Simulation summary

polar orthorhombic (Pca21) Hf₀.₅Zr₀.₅O₂ with Tm on 6.25% of the cation sites and compensating vacancies on 1.56% of the O sites, stress-free, one quasi-random Hf15Zr15Tm2O63 cell, uniform polarization reversal with the polar and spacer layers swapping roles
functional: HSE06 on r2SCAN+rVV10 geometries
remark: the band's highest image may be no saddle; 4f levels left out
calculated band gap E_g (at the transition state): 5.26 eV

trimolybdenum silicide (space group Pm3̄n), Nb diffusion via vacancies, on Mo's site, paired with a vacancy of Mo, rich limits set by the pure elements or spontaneous vacancies, ignoring other compounds
functional: RPBE on r2SCAN geometries
remark: the same calculation in r2SCAN missed its lab check; diffusion in real samples may be far faster
activation energy of diffusion with equilibrium vacancies, Mo-rich: 5.03 eV
activation energy of diffusion with equilibrium vacancies, Si-rich: 4.62 eV

Ru(Me-amd)2(CO)2 adsorbed on Ru(0001) precovered with 5.0 CH3 per nm², 1.59 nm² cell, Me-amd: N,N'-dimethylacetamidinate
functional: rev-vdW-DF2
remark: this method missed its lab check on clean surfaces
chemisorption or physisorption energy (negative if bound): -2.15 eV

first intermediate species in the mechanism by which OH⁻ splits the Ge–Si linkage of Ge(SiH₃)(OH)₂–SiH₃ (a molecular cluster model of SiGe) in water, 6 further explicit waters, etchant at 1 mol/L, associative path; at this point: adduct
functional: ωB97M-V/SMD//B3LYP-D4
bond order (Wiberg) of the Ge–Si linkage to the departing fragment: 0.93
IAO partial charge of the central Ge: 0.87 e
IAO charge q(Si) of the leaving atom: 0.38 e

gaseous Ge(NH2)(dmamp), name: amido(1-dimethylamino-2-methyl-2-propoxo)germanium
functional: r2SCAN-D4//ωB97X-D3(BJ)
remark: not checked against measurements; the ion is at best metastable; a dipole-bound anion wouldn't show in this basis
EA_ad (rearranged anion structure): -0.20 eV

zinc blende gallium antimonide (space group F4̄3m), O substituting for Sb (O(Sb)), net spin 1 μB at charge 0 and 0 μB at charge -1, in a metastable form at charge -1
functional: DD-r2SCAN + one-dimensional multiphonon theory with HSE06 coupling
remark: one charge is never the lowest (negative U); such values missed their lab check badly, and real capture can be far faster
direct multiphonon electron capture cross-section at 300 K, charge state 0: 1.8e-13 cm²

reactant complex of the gas-phase abstraction Ir(EtCp)(CO)2 + OH → Ir(cyclo[C(CH2CH2)CHCHCHCH])(CO)2 + H2O, doublet
functional: ωB97X-D3(BJ)
scissile C–H bond distance: 1.10 Å
C-H Mayer bond order (bond broken by the reaction): 0.97
r(O–H) for the bond made in the reaction: 2.64 Å
bond order (Mayer) of the O–H bond formed on going from reactants to products: 0.00

vapor-phase ligand metathesis of Ti(CH₃)₃I with Al(CH₃)₃ giving Ti(CH₃)₄ and Al(CH₃)₂I
functional: collision-limit rate theory on PBE0-D3(BJ)//ωB97X-D3(BJ)
remark: not checked against measurements; no saddle was found, and the real rate may be far lower
log10 rate constant (upper bound, cm3 molecule-1 s-1, 100 °C, high-P limit): -13.4
log10 rate constant (upper bound, cm3 molecule-1 s-1, 200 °C, high-P limit): -12.5
log10 rate constant (upper bound, cm3 molecule-1 s-1, 300 °C, high-P limit): -11.9
log10 rate constant (upper bound, cm3 molecule-1 s-1, 400 °C, high-P limit): -11.5

SiH₂I* on Ni/Si-terminated NiSi(111) bearing 0.6 pre-adsorbed 1,4-diisopropyl-1,4-diazabutadiene (iPr-dad) molecules per nm², 1.54 nm² cell, iPr-dad: 1,4-diisopropyl-1,4-diazabutadiene
functional: r2SCAN+rVV10//rev-vdW-DF2
remark: the same calculation in rev-vdW-DF2 missed its lab check on clean surfaces; the clean surface's cell may differ in width
adsorption energy relative to that on the clean surface (positive = destabilized): -0.08 eV

adsorbate-free GaAs(110), reaction As(CH3)3(g) → As(CH3)2* + CH3* (dissociative adsorption; As(CH3)2 goes to the As atom and CH3 to the Ga atom) at two bonded surface atoms (bare Ga and bare As), 1.35 nm² cell
functional: rev-vdW-DF2//r2SCAN+rVV10
remark: not checked against measurements
reactant adsorption energy (negative if bound): -0.94 eV
overall reaction energy, from the separated reactants to the product: -0.86 eV

amorphous In-Ga-O with In:Ga = 3:1, In atom (bonded to 5 O; 2.49 Å from the defect) at interstitial H (charge -1; as a hydroxyl; nearest metals In at 2.5 Å, In at 2.5 Å, In at 2.6 Å, In at 2.8 Å and In at 3.2 Å)
functional: LAK on r2SCAN geometries
remark: such values missed their lab check, which had only other elements; a learned potential made the glass; metals trap two of the electrons, and in HSE06 such forms are almost never as stable as charge +1; includes a lasting rearrangement of the glass
¹¹⁵In nuclear quadrupole coupling constant (C_Q): 328 MHz

vapor-phase ligand metathesis of SiHF₃ with BH₃ giving SiH₂F₂ and BH₂F
functional: transition-state theory with Eckart tunneling on CCSD(T)//ωB97X-D3(BJ)
remark: not checked against measurements
log10(k_∞/cm³ molecule⁻¹ s⁻¹) at 100 °C: -23.3
log10(k_∞/cm³ molecule⁻¹ s⁻¹) at 200 °C: -21.2
log10(k_∞/cm³ molecule⁻¹ s⁻¹) at 300 °C: -19.7
log10(k_∞/cm³ molecule⁻¹ s⁻¹) at 400 °C: -18.7

fluorinated wz-ZnO(101̄0), 11.9 F nm⁻², ligand transfer F* + Si(CH3)3(OCH3) → OCH3* + SiF(CH3)3, which hands OCH3 to a top Zn atom (originally bonded to 4 F and 1 O), 1.34 nm² cell
functional: RPBE//r2SCAN+rVV10
remark: not checked against measurements; the surface is metastable, as it has a lower form
reactant adsorption energy before reaction (negative means binding): 0.85 eV
net reaction energy including product desorption, relative to the separated reactants: -0.39 eV
reaction energy to the adsorbed products, referenced to the separated reactants, excluding desorption: 0.24 eV
energy of the desorbed gaseous product relative to its adsorbed state: -0.63 eV
ΔE (separated reactants → separated products, most stable surface structure found): -0.42 eV

dissociation of adsorbed Al(N(CH₃)₂)3 into Al(N(CH₃)₂)2* plus N(CH₃)₂* on mixed Al/Ni-terminated NiAl(110) preloaded with 3.0 CH₂CHCH₂ per square nanometre, 1.64 nm² cell
functional: harmonic transition-state theory on rev-vdW-DF2
remark: this method missed its lab check on clean surfaces' barriers; the layer rearranges into a higher form than its reference, and a lower one may exist; may be too fast, as any rise to the separated fragments isn't counted
base-10 logarithm of the forward reaction rate constant in s⁻¹ at 200 °C: 3.8
base-10 logarithm of the forward reaction rate constant in s⁻¹ at 300 °C: 5.5
base-10 logarithm of the forward reaction rate constant in s⁻¹ at 400 °C: 6.8
common logarithm of the reaction probability per surface collision from the gas phase at 300 °C, layer blocking not included: -0.1

F-precovered Rh(111) (11.9 F per nm²) with adsorbed HCHO, 1.01 nm² cell
functional: optB88-vdW//rev-vdW-DF2
remark: the same calculation in rev-vdW-DF2 missed its lab check on clean surfaces
chemisorption or physisorption energy (negative if bound): -1.28 eV
adsorption energy relative to that on the clean surface (positive = destabilized): -0.17 eV

CuInP₂S₆-type CuInP₂Se₆ monolayer, at -2% biaxial strain, in a form with no polar shift, on the polar form's lattice
functional: HSE06 on r2SCAN+rVV10 geometries
remark: not checked against measurements; rough at this method's coarser settings
relative energy (polar phase taken as zero): 39.29 meV per 10-atom cell

alpha-gallium(III) nitride, Sc-N pair (Sc(Ga)–Nᵢ), charge +2, spin 1/2, about Cs symmetry, nucleus: N with 3 Ga at 1.92 to 1.96 Å and 1 Sc at 2.03 Å, 2.8 Å from the atom with the most spin, mean of 2 alike
functional: hybrid DFT (HSE06)
PAW-sphere p spin population of the atom: 0.012 electrons

amorphous Ga-Zn-O with Ga:Zn = 1:2, Zn atom (bonded to 4 O; 3.87 Å from the defect) at interstitial H (charge +1; as a hydroxyl; nearest metals Zn at 2.4 Å, Zn at 2.5 Å, Ga at 2.6 Å, Zn at 2.7 Å and Ga at 3.4 Å)
functional: DFT (r2SCAN)
remark: not checked against measurements; a learned potential made the glass; includes a lasting rearrangement of the glass; without the cell's charged background, about 0.2 eV higher per unit of positive charge; with the core hole its sign may differ
initial-state contribution to the Zn 1s binding energy shift from the average over Zn atoms in the defect-free film: 0.28 eV
defect-induced initial-state shift in the Zn 1s binding energy of the same atom: -0.06 eV

low quartz (silicon dioxide), Ga-Zr pair (Ga(Si)–Zr(Si)), net spin 2 μB at charge +1 and 1 μB at charge 0, in a metastable form at charge +1
functional: DFT (r2SCAN)
remark: the same atoms are lower as another defect; one charge would lose its carrier to a band; depends on the cell's size; such values missed their lab check
effective phonon energy at charge +1, +1/0 configuration coordinate: 20 meV
lattice relaxation energy in charge state 0, starting from the relaxed structure of charge state +1: 0.42 eV
Huang–Rhys factor for lattice relaxation after the charge-state change +1 → 0, evaluated in charge state 0: 5.5
effective phonon energy at charge 0, +1/0 configuration coordinate: 30 meV
emission FWHM at 0 K for electron capture in charge state +1: 0.50 eV

the gas-phase dissociation SiCl3(iPr-amd) → SiCl2(iPr-amd) + Cl, iPr-amd: N,N'-diisopropylacetamidinato
functional: B2GP-PLYP-D3(BJ)//ωB97X-D3(BJ)
remark: not checked against measurements
bond dissociation energy at 0 K: 4.48 eV

gas-phase dissociative ionization e⁻ + guan → (CH3)2CHNCNCH(CH3)2 + NMe2⁺ (rearranged) + 2 e⁻, parent molecule: the neutral radical of the N,N'-diisopropyl-2-dimethylamidoguanidinato ligand
functional: r2SCAN-D4//ωB97X-D3(BJ)
remark: not checked against measurements
E_th (thermochemical, 0 K): 6.66 eV

O vacancy in the near-interface region of SiO₂ on polar-face GaN, 3.0 Å into the amorphous SiO2 from interface 1, the Ga face, (0001), of GaN against SiO2, total charge 0, reaction: among the atoms of Si-Si + a free H atom, a step that breaks Ga-O and forms Si-H
functional: RPBE
remark: one path at one site in one model; a more direct path may be much lower; a doubtful saddle; no saddle lies above both ends; not checked against measurements
E_TS relative to the isolated neutral site and a free H atom: -0.81 eV

In₂O₃(111) (bixbyite, Ia-3, fluorinated surface, 3.4 F/nm²), reaction In(OH)* + F* + H2O(g) → In(OH)2* + HF(g) at a top In atom (originally bonded to 3 O and 3 F), 1.78 nm² cell
functional: HSE06-D3(BJ)//r2SCAN+rVV10
remark: not checked against measurements
ΔE_rxn for the ligand-uptake step: 0.16 eV

clean monoclinic HfO₂(001) slab, surface O atom (bonded to H and 2 Hf; donating an H bond to O; level with the adsorbate-free surface's top heavy atom) beside reacted iPrOH (split into C3H7O (on Hf) and H (on O)), coverage 0.95 per nm²
functional: PBEsol ΔSCF on r2SCAN+rVV10 geometries
remark: its lab check passed, but had no case like this; the surface is metastable, as it has a lower form; other products may be lower
O 1s binding energy (referenced to the vacuum level of the adsorbate-free surface, calibrated to one measured line): 537.31 eV
E_B(O 1s) − E_B(substrate O 1s): 1.12 eV